Computed values

compound  symmetry  observed  method  remark  enthalpy of formation [eV/atom]
CaSi3Zn4  P4/mmm, tetragonal  -  optB88-vdW  -  -0.19
SbVZr  I4/mmm, tetragonal  -  PBEsol  -  -0.50
C3MoNbTa  P4mm, tetragonal  -  r2SCAN  -  -0.44
Ga4BSb5  Imm2  -  HSE06  doubtful: it includes the strain energy of another functional's geometry  -0.07
Zr2TiN  Immm  -  PET-MAD-S 1.6 (machine-learned potential)  -  -1.01
MoNbSeTe3  P3m1, trigonal  -  HSE06  doubtful: it includes the strain energy of another functional's geometry  -0.56
Al4Sb3P  P-43m  -  PBEsol  -  -0.19
Ag4Mg2InGa  P4/mmm  -  PBEsol  -  -0.18
H6Rb2Si  Fm-3m, cubic  -  r2SCAN  -  -0.26
CeCo2P2  I4/mmm, tetragonal  -  r2SCAN  doubtful  -1.03
CdPbSe2  Pmc21, orthorhombic  -  PET-OMAD-S (machine-learned potential)  -  -0.44
Si2V  Fm-3m, cubic  Si2V (P6222): formation enthalpy = -125.52 kJ/mol (298 K)  r2SCAN  -  0.27
GaRh2V  P4/mmm, tetragonal  -  HSE06  doubtful: it includes the strain energy of another functional's geometry  -0.71
ZrAuCd4  P6/mmm  -  PBEsol  -  -0.11
HfRhPdCu  Pmmm  -  PET-OMAD-S (machine-learned potential)  -  -0.70
BaAu2Sn2  P21/m  -  BEEF-vdW  -  -0.57